abstraction HfCl4(g) + GeH3(g) → HfCl3(g) + GeH3Cl(g) by PBE0-D3(BJ)//ωB97X-D3(BJ) (remark: the same calculation in ωB97M-V missed its lab check on transition metals' reaction enthalpies; strong spin-orbit coupling is left out) => enthalpy change of the reaction at 298 K 89.3 kJ mol⁻¹